Crystal  Space group  Method  Energy of formation [eV per atom]  experiment
Nb4Al2C  Fd-3m  r2SCAN  -0.4  -
Cd(NO<sub>3</sub>)(OH)·H<sub>2</sub>O  #61  HSE06+D3  -0.9  -
TlZnScS<sub>3</sub>  #63  r2SCAN+rVV10  -1.3  -
zincblende GaP  -  r2SCAN+rVV10  -0.5  formation enthalpy -100.2 kJ/mol (zincblende, 298 K)